DFT results

crystal, space group, theory, remark, enthalpy of mixing ΔH_mix from the Pmm2 end members In3PAs2 and In3PSb2 [meV per atom]
In6P2SbAs3, "Pm, no. 6", AM05, doubtful: it includes the strain energy of another functional's geometry, 6.538